We ran r2SCAN on Zr₇₉B₁₃Si₈ amorphous alloy (remark: a learned potential made the glass) and found that its density d is 6.19 g/cm3.
We ran a learned potential on a-Si₀.₆₉Al₀.₂₄Sc₀.₀₇O₁.₀₆₁N₀.₅₂₃ and found that its volumetric mass density is 2.750 g/cm3, its number density of atoms is 80.288 atoms/nm³ and its average coordination number of the cations is 4.157.
We ran r2SCAN+rVV10 on a-Ge₃₅Se₃₆Te₂₉ (remark: a learned potential made the glass) and found that its volumetric mass density is 4.840 g/cm3, its E-modulus is 20.032 GPa, its ⟨CN⟩ is 2.710, its mean bond length is 2.509 Å and its ΔE_form is -0.083 eV atom⁻¹.
We ran r2SCAN+rVV10 on amorphous Ta64Zr26Al10 oxide (remark: a learned potential made the glass) and found that its volumetric mass density is 6.914 g/cm3, its E-modulus is 105.237 GPa, its average coordination number of the cations is 5.762, its mean bond length is 2.003 Å and its ΔE_form is -3.184 eV atom⁻¹.
When a-As₃₉Ge₈Te₅₃ is calculated with r2SCAN+rVV10 (remark: a learned potential made the glass), the density d is 5.32 g/cm3.
We ran r2SCAN+rVV10 on amorphous Si59Zn26B15 oxide (remark: a learned potential made the glass) and found that its volumetric mass density is 2.791 g/cm3, its E-modulus is 62.894 GPa, its average coordination number of the cations is 3.922, its mean bond length is 1.699 Å and its ΔE_form is -2.607 eV atom⁻¹.
We ran r2SCAN+rVV10 on amorphous As31Ge31S38 (remark: a learned potential made the glass) and found that its density d is 3.84 g/cm3.
When amorphous 69.3ZnO-15.7Al₂O₃-15In₂O₃ (mol%) is calculated with r2SCAN+rVV10 (remark: a learned potential made the glass), the density d is 5.30 g/cm3.
When amorphous 29.9Al₂O₃-41.6HfO₂-28.6SiO₂ (mol%) is calculated with r2SCAN+rVV10 (remark: a learned potential made the glass), the density d is 5.20 g/cm3.
When amorphous 51Nb₂O₅-37Ta₂O₅-12La₂O₃ (mol%) is calculated with r2SCAN+rVV10 (remark: a learned potential made the glass), the volumetric mass density is 5.714 g/cm3, the E-modulus is 71.780 GPa, the average coordination number of the cations is 5.800, the mean bond length is 2.043 Å and the ΔE_form is -3.025 eV atom⁻¹.
We ran r2SCAN+rVV10 on a-As₂₀Ge₁₄Se₆₆ (remark: a learned potential made the glass) and found that its density d is 4.21 g/cm3.
We ran r2SCAN+rVV10 on a-Hf₀.₅₄Al₀.₂₃Sr₀.₂₃O₀.₆₆₂N₀.₆₆₂ (remark: a learned potential made the glass) and found that its density d is 7.13 g/cm3.
We ran r2SCAN+rVV10 on amorphous B60La22Zr18 oxide (remark: a learned potential made the glass) and found that its volumetric mass density is 4.134 g/cm3, its E-modulus is 75.207 GPa, its average coordination number of the cations is 4.769, its mean bond length is 1.986 Å and its ΔE_form is -3.092 eV atom⁻¹.
When amorphous 48Al₂O₃-37.4SiO₂-14.6Y₂O₃ (mol%) is calculated with a learned potential, the volumetric mass density is 3.226 g/cm3, the number density of atoms is 79.083 atoms/nm³ and the average coordination number of the cations is 4.683.
We ran r2SCAN+rVV10 on a-Ge₂₂Te₅₅Se₂₃ (remark: a learned potential made the glass) and found that its density d is 5.12 g/cm3.
We ran r2SCAN on a-Zr₆₃N₁₆Si₁₅Ni₆ (remark: a learned potential made the glass) and found that its volumetric mass density is 6.254 g/cm3, its ⟨CN⟩ is 11.183, its mean bond length is 2.941 Å and its ΔE_form is -0.807 eV atom⁻¹.
We ran r2SCAN+rVV10 on amorphous 55.9Ta₂O₅-24.3Al₂O₃-19.8BaO (mol%) (remark: a learned potential made the glass) and found that its density d is 6.48 g/cm3.
We ran r2SCAN+rVV10 on amorphous 51ZrO₂-35HfO₂-14ZnO (mol%) (remark: a learned potential made the glass) and found that its volumetric mass density is 6.838 g/cm3, its E-modulus is 134.742 GPa, its average coordination number of the cations is 6.118, its mean bond length is 2.104 Å and its ΔE_form is -3.468 eV atom⁻¹.
When amorphous 74.9ZnO-22.6SnO₂-2.6In₂O₃ (mol%) is calculated with r2SCAN+rVV10 (remark: a learned potential made the glass), the density d is 5.96 g/cm3.
When amorphous Ge35Sb16Se49 is calculated with r2SCAN+rVV10 (remark: a learned potential made the glass), the volumetric mass density is 4.957 g/cm3, the E-modulus is 26.896 GPa, the ⟨CN⟩ is 2.897, the mean bond length is 2.535 Å and the ΔE_form is -0.115 eV atom⁻¹.
We ran r2SCAN+rVV10 on a-Ge₃₂As₇Se₆₁ (remark: a learned potential made the glass) and found that its volumetric mass density is 4.291 g/cm3, its E-modulus is 17.899 GPa, its ⟨CN⟩ is 2.683, its mean bond length is 2.396 Å and its ΔE_form is -0.175 eV atom⁻¹.
We ran r2SCAN+rVV10 on amorphous 82.3SiO₂-13.5TiO₂-4.2Al₂O₃ (mol%) (remark: a learned potential made the glass) and found that its density d is 2.34 g/cm3.
When a-Ge₁₆Ag₁₃Te₄₂Se₂₉ is calculated with r2SCAN+rVV10 (remark: a learned potential made the glass), the density d is 5.68 g/cm3.
When amorphous 94.7ZrO₂-5.3La₂O₃ (mol%) is calculated with r2SCAN+rVV10 (remark: a learned potential made the glass), the density d is 5.65 g/cm3.